Simulation summary

Formula, Space group, System, Functional, Remark, Result
(101)-oriented α-cristobalite SiO2 with a single-silanol surface concentration of 4.9 × 10¹⁴ cm⁻², -, "O atom (in C9H24N3O3Zr; bonded to H and O) of the adsorbed product of the step O-Zr(NEtMe)3* + O3 → O-Zr(NEtMe)2(NMeCHMe-OOOH)* (earlier: Zr(NEtMe)4 binds at O-H and loses NEtMe as HNEtMe), adsorbate coverage of 0.61 per nm²", r2SCAN ΔSCF on r2SCAN+rVV10 geometries, not checked against measurements; the product may have lower forms, initial-state (IS) contribution to the O 1s core-electron binding energy (CEBE) shift from O bound to another O atom in gaseous O3 -0.75 eV
α-gallium nitride, -, "Bi_Ga center, in the q = +2 charge state", r2SCAN + T-matrix, not checked against measurements; the defect's scattering is probably a little low; a charged defect's resonance can depend on the cell's size, "lowest resonance frequency in phonon scattering from the phase shifts, including broad resonances 2.9 THz"
Bi diffusion along the Σ11 symmetric tilt grain boundary of fcc Rh with boundary plane (113) and tilt axis [1-10], -, -, GGA-PBEsol, the same calculation in r2SCAN missed its lab check, excess energy of Bi on a substitutional site over the most favorable Bi configuration there 0.00 eV; substitutional bismuth–rhodium vacancy pair energy relative to the most stable bismuth state there 0.68 eV
H/4H-SiC(0001) at a coverage of one H on every surface Si site, -, "etch step (*C)2SiH2 + H(g) → (*C)SiH2• + *CH (H• breaking the Si-C back bond, from the C side; once the site has reacted with 1 H2), computational cell spanning 0.98 nm² in the surface plane", RPBE//r2SCAN+rVV10, not checked against measurements; on the hexagonally stacked one of this polytype's two terraces, reaction energy from separated reactants to product at the most favorable site found -0.49 eV
amorphous 5:1:6 indium-gallium-zinc oxide, -, "Zn atom (bonded to 3 O and 1 H; to 4 O without the defect; 1.73 Å from the defect) at an O vacancy holding one H (charge -1; as H on metal; the missing O was bonded to 4 Zn; nearest metals Zn at 1.8 Å, Zn at 1.9 Å, Zn at 2.1 Å, Zn at 2.1 Å and Ga at 3.5 Å)", r²SCAN, "not checked against measurements; a learned potential made the glass; it may ionize in a larger cell; metals trap two of the electrons, and in HSE06 such forms are almost never as stable as charge +1; without the cell's charged background, about 0.2 eV higher per unit of positive charge; with the core hole its sign may differ", Zn 1s XPS binding energy shift (initial-state approximation) referenced to the mean of all Zn sites in the defect-free film 0.86 eV; initial-state chemical shift of the Zn 1s XPS binding energy from the same atom's defect-free value 0.81 eV
"Hf(NMe2)4 adsorbed on Ge(110), with one H on each top Ge atom", -, "intact molecule, surface coverage 0.74 nm^-2", rev-vdW-DF2//r2SCAN+rVV10, not checked against measurements, adsorption energy (negative if bound) -0.54 eV
crystalline Si3Ge (P-4m2) with 3.8×10²⁰ cm⁻³ of Tl impurities at 1.04% Si-site occupancy, -, "long-range-ordered alloy, q = 0 dopant with periodic images, nearest neighbors 2 Si and 2 Ge, r2SCAN lattice of the undoped host, site point group mm2, no SOC", TASK on r2SCAN geometries, "not checked against measurements; another form is close in energy, and other methods may prefer it", valence band maximum relative to the Fermi level in the undoped crystal with the same hole density and a uniform neutralising background 0.209 eV
amorphous Ga-Zn oxide (Ga:Zn = 1:5), -, "O atom (bonded to 4 Zn; 3.75 Å from the defect) at interstitial H (charge -1; as a hydroxyl; nearest metals Zn at 2.3 Å, Zn at 2.3 Å, Zn at 2.4 Å, Zn at 2.4 Å and Zn at 2.5 Å)", LAK on r2SCAN geometries, "such values missed their lab check; a learned potential made the glass; it may ionize in a larger cell; metals trap two of the electrons, and in HSE06 such forms are almost never as stable as charge +1; includes a lasting rearrangement of the glass; the sign means little, as η is near 1", ¹⁷O QCC (C_Q) -1.01 MHz
β-Si3N4(0001) with respective NH2 and NH surface densities of 6.0 and 6.0 nm⁻², -, "reaction N-H* + Ga(NMe2)3 → N-Ga(NMe2)2* + HNMe2 (first ligand exchange), calculated in a cell of 1.50 square nanometers", transition-state theory on rev-vdW-DF2//r2SCAN+rVV10, r2SCAN+rVV10 missed its lab check on barriers; the products lie above the transition state, "log10 k for the surface reaction of the adsorbed reactant (k in s⁻¹, 100 °C) 6.7; log10 k for the surface reaction of the adsorbed reactant (k in s⁻¹, 200 °C) 8.0; log10 k for the surface reaction of the adsorbed reactant (k in s⁻¹, 300 °C) 8.8; log10 k for the surface reaction of the adsorbed reactant (k in s⁻¹, 400 °C) 9.4"
ScAl, Pm-3m, neutral Sc vacancy, RPBE on r2SCAN geometries, not checked against measurements, formation energy referenced to bulk Sc 1.04 eV
gaseous HfCl2(NH2), -, name: amidodichlorohafnium, G0W0@ωB97X-D3(BJ)//ωB97X-D3(BJ), not checked against measurements, "IE of occupied level 7, numbered from the top with degenerate levels merged 14.2 eV; IE of occupied level 8, numbered from the top with degenerate levels merged 16.9 eV; IE of occupied level 9, numbered from the top with degenerate levels merged 24.5 eV; IE of occupied level 10, numbered from the top with degenerate levels merged 26.5 eV"
RhSi (rhodium silicide), Pnma, "V_Si–Br complex, Br adjacent to 6 Rh and 4 Si, including the cost of creating the Si vacancy, relative to gas-phase Br2 and pure silicon", r2SCAN+rVV10 on rescaled r2SCAN geometries, not checked against measurements, energy of solution ΔE_sol (ZPE not included) 3.24 eV; zero-point-corrected dissolution energy (zero-point term from r²SCAN) 3.26 eV
an O vacancy with 2 N in place of 2 O beside it near the interface of amorphous SiO2 on amorphous InGaZnO4, -, 0.3 Å into the amorphous SiO2 from interface 1, HISS, one site in one model; a metastable level in HSE06; involves a charge at which two N have bonded as N2 or its anion; the defect moves or rebonds away from this site; includes a wider rearrangement of the stack; the same calculation in HSE06 missed its lab check, "ε(+2/+1) − E_VBM, a-InGaZnO4 2.62 eV"
rocksalt magnesium oxide, -, "nearest-neighbor N_O–Na_Mg pair, charge +1, spin 1/2, about Cs symmetry, nucleus: Mg with 5 O at 1.93 to 2.15 Å and 1 N at 1.97 Å, 1.97 Å from the atom with the most spin", PBEsol on HSE06 geometries, this charge is never the stable one, e²qQ/h for ²⁵Mg 10.5 MHz; site spin magnetisation (Voronoi-cell integration) -0.003 electrons
wurtzite Ga0.67Sc0.33N(0001) film sandwiched between Si-terminated NiSi2(111) electrodes under short-circuit conditions, -, "film 8 cation layers thick, zigzag-chain ordering of the rarer cation, CaF2-type NiSi2 coherently strained to the film, abrupt monodomain model", r2SCAN+rVV10, not checked against measurements, out-of-plane polarization at the film center normalized to the bulk value 100 %
monoclinic zirconia, P2_1/c, "nearest-neighbor Nb_Zr–O_i pair, charge -2, spin 1/2, about C1 symmetry, nucleus: Nb with 8 O at 2.04 to 2.39 Å, part of the defect and with the most spin", r2SCAN on HSE06 geometries, not checked against measurements, nuclear quadrupole coupling constant for niobium-93 76.2 MHz
bilayer of GaSe-type Ga2SSe (Se-Ga-Ga-S from the bottom) on GaSe midway between AbbA BccB and AbbA CaaC stacking, -, "sites labeled bottom to top, uppercase for anions and lowercase for cations, strained to the same lattice parameter", optB86b-vdW, not checked against measurements; sensitive to the choice of valence shells, sliding energy measured from the AbbA BccB registry 13.60 meV per unit cell; vertical separation between the closest atomic planes of neighboring layers 3.340 angstrom
bare rutile SnO2(110), -, "ordered monolayer of the carboxylic acid C13H23F3O2 (R-COOH → RCOO* + H*, R = 12,12,12-trifluorododecyl, H* on a surface anion)", BEEF-vdW on rev-vdW-DF2 geometries, "this kind of calculation missed its lab check; sensitive to the slab's thickness; at one density or more, not every molecule is bonded to the surface; at one density or more, protons moved, so the layer isn't quite the equation's product", "surface density that minimises the energy per adsorbed molecule (2.33, 3.11 and 4.66 compared) 2.33 molecules/nm²"
amorphous 4:2:3 indium-gallium-zinc oxide, -, "In atom (bonded to 5 O; 3.61 Å from the defect) at an O vacancy (charge 0; the missing O was bonded to 2 In and 1 Zn; nearest metals In at 1.8 Å, Zn at 2.0 Å, In at 2.1 Å, In at 3.5 Å and Ga at 3.5 Å)", r²SCAN, not checked against measurements; a learned potential made the glass; with the core hole its sign may differ, In 1s XPS binding energy shift (initial-state approximation) referenced to the mean of all In sites in the defect-free film -0.05 eV; initial-state chemical shift of the In 1s XPS binding energy from the same atom's defect-free value 0.04 eV
amorphous InGaO_x (In/Ga = 1/5), -, "Ga atom (bonded to 5 O at 1.91 to 2.17 Å), quenched sample no. 8, free of defects", r²SCAN, such values missed their lab check; a learned potential made the glass, gallium-71 quadrupolar coupling C_Q 16.5 MHz; asymmetry ηQ of the quadrupole coupling tensor 0.88
WC, P-6m2, "Ir migration by the vacancy mechanism, on W's site, paired with a vacancy of W", r²SCAN, this method missed its lab check, extrinsic diffusion activation energy (fixed vacancy concentration) 3.64 eV
AlN(10-10) with one NH2 on each surface Al atom and one H on each surface N atom, -, "Ti atom (in Cl3Ti; bonded to 3 Cl, and to 2 N of the surface) of the adsorbed product of the step N-H* + TiCl4 → N-TiCl3* + HCl, adsorbate coverage of 1.08 per nm²", r2SCAN ΔSCF on r2SCAN+rVV10 geometries, "its lab check passed, but had no case like this; its calibration, in a metal, may not carry over; the product may have lower forms; less sure for a transition metal in a compound", "Ti 2p3/2 BE (vs. E_vac of the adsorbate-free surface, one-point calibration to experiment) 459.77 eV"
"H loss from cyclo[CCCH2CH2CH(O)CCH2CH]* to the surface, giving cyclo[CCCH2CH2CH(O)CCHCH]* + H*, on Ir(100)", -, -, rev-vdW-DF2, not checked against measurements, ΔEr (each adsorbed species calculated separately) -0.14 eV
fully strained Si0.5Ge0.5 epilayer on (001)-oriented silicon, -, Ge atom (bonded to 3 Si at 2.40 to 2.66 Å and 1 Ge at 2.45 Å; 2.1 Å from the defect's centre; 6.6 Å into the Si0.5Ge0.5 from the interface) at a Ge vacancy (charge -2; 7.8 Å into the Si0.5Ge0.5 from the interface) in a stack, HSE06 ΔSCF, atoms' shifts narrowly missed their lab check; one small model of the interface, shift in the germanium 2p core-electron binding energy from its mean inside the pristine Si0.5Ge0.5 -0.88 eV
Cu (copper), Fm-3m, Cd in solid solution, RPBE on r2SCAN geometries, the same calculation in r2SCAN missed its lab check on differences between solutes, "equilibrium Ea for diffusion via vacancies, from the ground-state site 1.42 eV"
"bare cubic TaN(100), distorted", -, "surface N atom (bonded to 4 Ta, and to Zr of the adsorbate; 0.2 Å above the adsorbate-free surface's top heavy atom) beside intact adsorbed Zr(NEtMe)4, coverage 0.65 per nm²", RPBE ΔSCF on r2SCAN+rVV10 geometries, "its lab check passed, but had no case like this; the thin slab distorts; the surface is metastable, as it has a lower form; the slab is probably too thin, so it may be 0.4 eV off", BE(N 1s) relative to the Fermi edge with single-line experimental calibration 397.77 eV; ΔEB(N 1s) relative to the substrate line -0.68 eV
cubic Y2O3, Ia-3, "Bi on Y's site, in its lowest form at each charge", DD-r2SCAN, not checked against measurements, "(0/2+) transition level above the valence band 2.56 eV; pressure coefficient of ε(+2/0) − EV 26 meV/GPa; pressure coefficient of the (+2/0) transition level relative to the conduction band, as depth below the CBM 3 meV/GPa"
hydrolytic cleavage of the molybdenum–oxygen bond of the MoO3 model compound MoO2(OH)-OMoO2OH by H2O in an aqueous medium, -, "with 1 more explicit water, in pure H2O, by hydrolysis", ωB97M-V/C-PCM//B3LYP-D4, "this method missed its lab check; the metal has fewer neighbors than in many solids, so may react far more easily than its film; the metal may hold too few waters; ωB97M-V's barriers on metals are below measured ones; forms with a further bridge, which can be much lower, were left out", Gibbs free energy barrier at 25 °C (largest rise from the reactants or any preceding minimum) 47.9 kJ mol⁻¹; log10(k_Eyring/s⁻¹) per bond at 25 °C in pure water 4.4
H-terminated Si(100)-(2×1) with one H per dimer atom, -, "reaction Si-H* + Zr(NMe2)4 → Si-NMe2* + ZrH(NMe2)3 (ligand's swap with surface hydrogen), calculated in a cell of 1.18 square nanometers", r2SCAN+rVV10, not checked against measurements, "initial-state adsorption energy ΔE_ads (negative if energetically favourable) -0.70 eV; net energy change from isolated reactants to isolated products 0.42 eV; reaction energy ΔE from non-interacting reactants to adsorbed products, desorption not included -0.62 eV; energy change on desorption of the product molecule (adsorbed → gas) 1.04 eV"
"hydroxylated monoclinic HfO2(-111), with 2.3 terminal OH, 2.3 bridging OH and 2.3 H2O per nm²", -, "surface Hf atom (bonded to 7 O, and to F of the adsorbate; 2.4 Å below the adsorbate-free surface's top heavy atom) beside reacted F2 (split into 2 × F (on Hf)), coverage 0.76 per nm²", PBEsol ΔSCF on r2SCAN+rVV10 geometries, "its lab check passed, but had no case like this; other products may be lower; less sure for a transition metal in a compound", ΔEB(Hf 4f7/2) relative to the substrate line 0.27 eV
"thermal ALD of Ru on Ru(10-11) from Ru(dmbd)(CO)3, then O2, then H2", -, "doses: 10 Pa for 2 s then 100 Pa for 10 s then 100 Pa for 10 s, with 5 s purges, dmbd: 2,3-dimethylbutadiene", a mean-field microkinetic model on rev-vdW-DF2 (worse than guessing on published processes), "this model missed its lab check; the precursor already loosens a ligand as it lands; the model has no sink for the precursor's carbon, so any that stays limits growth; saturation is unsure, as dense layers rebuild the surface; self-limited growth; the cycles swing, perhaps falsely, and their mean is taken", net growth per cycle of ruthenium at a deposition temperature of 200 °C 1.4 atoms/nm²
2D heterojunction of monolayer HfSe2 and polar α-In2Se3-structured monolayer In2Te3, -, "2×2 on √3×√3R30° cells, polar layer strained, change on switching the dipole from away from HfSe2 to toward it", r2SCAN+rVV10, "not checked against measurements; rough, as the gap is nearly or fully closed", "ΔE per unit area 0.55 meV/Å^2; electrostatic potential step change, top minus bottom vacuum 1.852 V; Δ[E_VBM(HfSe2) − E_VBM(polar layer)] -0.866 eV; change in the HfSe2 conduction band edge measured from the polar layer's conduction band edge -0.858 eV; relative electrostatic potential shift ΔV_avg (HfSe2 atomic-site average minus polar-layer atomic-site average) 0.858 V"